Simulation summary

Formula  Space group  Theory  avg. Bader charge (Nb) [e]  avg. Bader charge (V) [e]  avg. Bader charge (Ni) [e]  avg. Bader charge (Rh) [e]
NbVNiRh  Pmmm, orthorhombic  r2SCAN meta-GGA  0.95  0.89  -0.66  -1.18